DFT results

Q: What does DFT-r2SCAN give for a neutral Ti monovacancy in Al<sub>4</sub>Ti<sub>2</sub>Y [I4/mmm] (28-atom cell, from the pure elements)?
A: The formation energy is 2.58 eV.

Task: estimate the DFT-PBEsol result for neutral antisite Pt on the Rh sublattice in Ga<sub>4</sub>PtRh [P4/mmm] (48-atom cell, from the pure elements).
Answer: formation energy -0.42 eV

Q: What does DFT (LDA) give for a neutral Ag monovacancy (site 3 of 3) in Al<sub>3</sub>ZnAg<sub>4</sub>Ca<sub>2</sub> [P-4m2] (30-atom cell, from the pure elements) (remark: doubtful: it includes the strain energy of another functional's geometry)?
A: The formation energy is 1.31 eV.

Task: estimate the r2SCAN+rVV10 result for a neutral Al monovacancy (next to 3 Al, 12 Co and 1 Nb) in Al<sub>2</sub>Co<sub>8</sub>MoNb [P3m1] (36-atom cell, from the pure elements) (remark: doubtful: it includes the strain energy of another functional's geometry).
Answer: formation energy 2.84 eV

Q: What does optB86b-vdW give for a neutral Ge vacancy (site 2 of 2) in La8Ge5Sb [I-4] (28-atom cell, from the pure elements) (remark: doubtful: it includes the strain energy of another functional's geometry)?
A: The formation energy is 2.95 eV.

Task: estimate the OFR2 result for a neutral Ag-on-Pt antisite in ScPt2Ag [I4/mmm] (32-atom cell, from the pure elements) (remark: doubtful: it includes the strain energy of another functional's geometry).
Answer: formation energy 0.94 eV

Task: estimate the DFT-r2SCAN result for a neutral Mn monovacancy in Zn<sub>6</sub>NiMn [P4/mmm] (32-atom cell, from the pure elements).
Answer: formation energy 0.62 eV

Task: estimate the BEEF-vdW result for neutral antisite Ni on the Pt sublattice in Ni<sub>8</sub>PdPtFe<sub>2</sub> [P4/mmm] (48-atom cell, from the pure elements) (remark: doubtful: it includes the strain energy of another functional's geometry).
Answer: formation energy -0.24 eV

Task: estimate the DFT-r2SCAN result for a neutral Rh monovacancy in PtRhMg<sub>6</sub> [C2/m] (32-atom cell, from the pure elements) (remark: doubtful: it includes the strain energy of another functional's geometry).
Answer: formation energy 1.36 eV

Q: What does DFT (LDA) give for neutral antisite Ca on the Ge sublattice in Ca<sub>2</sub>GeP<sub>2</sub> [Cmc2<sub>1</sub>] (30-atom cell, from the pure elements) (remark: doubtful: it includes the strain energy of another functional's geometry)?
A: The formation energy is -0.90 eV.

Task: estimate the MACE-MPA-0 (machine-learned potential) result for a neutral Y vacancy (next to 6 S) in Cs2Y2S3Te [P3m1] (32-atom cell, from the pure elements).
Answer: formation energy 8.34 eV

Task: estimate the SOGGA result for neutral He at an interstitial site in LuYS<sub>3</sub> [Cmcm] (30-atom cell, from the pure elements) (remark: doubtful: it includes the strain energy of another functional's geometry).
Answer: formation energy 1.08 eV